Calculated properties

- PdRu3Sc4 (space group P4/mmm), Pt incorporated on the Pd sublattice, 1 in 4: DFT (PBEsol) density of states within about 0.4 eV of the Fermi level 0.584 states/eV per atom
- Sb8Te3 (space group R-3m), Nb substituting for Sb (site 2 of 4), 12.5% Nb: DFT-LDA density of states within about 0.4 eV of the Fermi level 0.518 states/eV per atom
- PdRh2Sc4Zn (space group R-3m), Ta incorporated on the Sc sublattice (next to 1 Pd, 4 Rh and 3 Zn), 1 in 16: DFT (PBEsol) density of states within about 0.4 eV of the Fermi level 0.651 states/eV per atom
- Pt3Si (space group C2/m), Sn incorporated on the Si sublattice, 1 in 8: HSE06 hybrid DFT density of states within about 0.4 eV of the Fermi level 0.208 states/eV per atom
- Au3Rh2Zn4 (space group P-3m1): r2SCAN meta-GGA density of states within about 0.4 eV of the Fermi level 0.253 states/eV per atom
- Sc5Te8 (space group C2/m), Se incorporated on the Te sublattice (site 2 of 3), 1 in 16: OFR2 density of states within about 0.4 eV of the Fermi level 0.305 states/eV per atom
- PtTe (space group R-3m), Mg incorporated on the Pt sublattice, 3.85% Mg: r2SCAN+rVV10 (remark: doubtful: the k-mesh, or the interpolation on it, may be too coarse) density of states within about 0.4 eV of the Fermi level 0.441 states/eV per atom
- Ag3AsO4 (space group P-43n), Hg incorporated on the Ag sublattice, 8.33% Hg: OFR2 density of states within about 0.4 eV of the Fermi level 0.071 states/eV per atom
- TaNbN2 (space group P3m1), Ti substituting for Nb (site 4 of 4), 25% Ti: HLE17 density of states within about 0.4 eV of the Fermi level 0.273 states/eV per atom
- HfPd (space group Cmcm), Zn incorporated on the Pd sublattice, 1 in 12: DFT (PBEsol) density of states within about 0.4 eV of the Fermi level 0.786 states/eV per atom
- Al8Cu3Ru (space group Pm-3m), Fe incorporated on the Al sublattice, 1 in 32: r2SCAN+rVV10 density of states within about 0.4 eV of the Fermi level 0.381 states/eV per atom, spin polarisation near the Fermi level -5.36 %, net spin moment of the cell 3.025 μB, largest spin moment on one atom 3.133 μB
- Pt2S2Se4Zr (space group P3m1), As incorporated on the S sublattice (next to 3 Pt), 25% As: OFR2 density of states within about 0.4 eV of the Fermi level 0.239 states/eV per atom